- hexagonal tungsten carbide (WC) (space group P-6m2), Rh atom occupying a C lattice site, rich limits set by the pure elements or spontaneous vacancies, ignoring other compounds: r²SCAN (remark: not checked against measurements) Rh impurity formation energy in the W-rich limit, referenced to bulk Rh 7.07 eV, Rh impurity formation energy in the C-rich limit, referenced to bulk Rh 7.53 eV
- cubic ruthenium monosilicide (RuSi) (space group Pm-3m), freestanding NW (wire axis ∥ [111], D = 0.87 nm), 24 atoms per repeat, as Ru12Si12: r²SCAN Fermi-level DOS per atom 0.568 states/(eV atom)
- Rh(CH$_{2}$CHCH$_{2}$)(CO)$_{2}$ on H-precovered Rh(111) (9.9 H/nm²), 1.01 nm² cell: rev-vdW-DF2 net atoms-in-molecules (AIM) charge of the adsorbate -0.07 e, ΔWF on adsorption -0.62 eV, top harmonic vibrational frequency of the adsorbed species 3126 cm^-1
- cubic ruthenium aluminide (RuAl) (space group Pm-3m), Os atom occupying a Ru lattice site, rich limits set by the pure elements or spontaneous vacancies, ignoring other compounds: RPBE on r²SCAN geometries (remark: not checked against measurements) Os impurity formation energy in the Ru-rich limit, referenced to bulk Os 0.55 eV, Os impurity formation energy in the Al-rich limit, referenced to bulk Os -0.72 eV
- uncoated NiAl(110) substrate, ordered monolayer of the sulfonic acid C18H38O3S (R-SO3H → RSO3* + ½ H2, R = octadecyl), 4.33 molecules per nm², 1 per cell: BEEF-vdW on rev-vdW-DF2 geometries (remark: not checked against measurements) energy change per molecule on reaction of the gas with the uncoated surface (negative if energy is released) -2.92 eV, work function of the bare surface 4.93 eV
- the reaction SiH2Cl2* → SiH2Cl* + Cl* on Si-terminated tetragonal WSi2(112) precovered with 4.0 N(CH3)2 per nm², 1.24 nm² cell: harmonic transition-state theory on RPBE//rev-vdW-DF2 (remark: the barrier may be too high, as the path starts above the reactants' lowest state) log10 of the reverse rate constant in s⁻¹ at 300 °C, per site at unit coverages -4.8, log10 of the reactive sticking coefficient at 300 °C, neglecting site blocking by the layer -25.1
- amorphous Ga-Zn oxide (Ga:Zn = 5:1), O atom (bonded to 3 Ga and 1 Zn at 1.83 to 2.44 Å), defect-free, quenched sample 3: LAK on r²SCAN geometries (remark: such values missed their lab check; a learned potential made the glass) ¹⁷O quadrupolar coupling constant C_Q 4.05 MHz
- disilicon dinitride oxide (Si$_{2}$N$_{2}$O), struck N lattice atom, sinoite structure, axes c < b < a, bonded to 3 Si, 200-atom cell at 0 K, kicked about 3° off [-100], 76° from pointing at a bonded neighbour, on a line that passes 0.2 Å from the N atom 3.9 Å ahead, one trajectory after a recoil of 18.8 eV: r²SCAN (remark: not checked against measurements) maximum potential energy along the trajectory relative to the perfect crystal 17.05 eV